Computed values

amorphous InGaZnO4 quenched at 3 K/ps, Ga atom (bonded to 4 O; to 5 O without the defect; 3.31 Å from the defect) at an O vacancy holding one H (charge +1; as H on metal; the missing O was bonded to 1 In, 1 Ga and 2 Zn; nearest metals Zn at 1.7 Å, Zn at 1.8 Å, Ga at 2.1 Å, In at 3.0 Å and Zn at 3.2 Å) by r2SCAN (remark: such values missed their lab check; a learned potential made the glass; includes a lasting rearrangement of the glass) -> ⁷¹Ga C_Q 14.0 MHz, electric-field-gradient (EFG) asymmetry η 0.79
amorphous In-Ga-Zn-O (In:Ga:Zn = 1:4:1), Ga atom (bonded to 4 O; 3.55 Å from the defect) at an O vacancy holding one H (charge +1; as H on metal; the missing O was bonded to 1 In and 2 Ga; nearest metals Zn at 2.0 Å, In at 2.3 Å, Ga at 2.7 Å, Ga at 3.1 Å and Ga at 3.4 Å) by LAK on r²SCAN geometries (remark: such values missed their lab check; a learned potential made the glass; includes a lasting rearrangement of the glass) -> ⁷¹Ga C_Q 15.8 MHz
amorphous In-Ga-Zn-O (In:Ga:Zn = 1:2:1), Ga atom (bonded to 4 O at 1.85 to 1.88 Å), defect-free, quenched sample 2 by r²SCAN with semicore states (remark: such values missed their lab check; a learned potential made the glass) -> ⁷¹Ga C_Q -6.5 MHz
amorphous In-Ga-Zn-O (In:Ga:Zn = 2:3:1), Ga atom (bonded to 4 O; 3.13 Å from the defect) at an O vacancy holding one H (charge +1; as H on metal; the missing O was bonded to 1 In and 2 Ga; nearest metals Ga at 1.7 Å, In at 2.0 Å, Ga at 2.8 Å, Ga at 2.9 Å and Ga at 3.3 Å) by LAK on r²SCAN geometries (remark: such values missed their lab check; a learned potential made the glass) -> ⁷¹Ga C_Q -22.4 MHz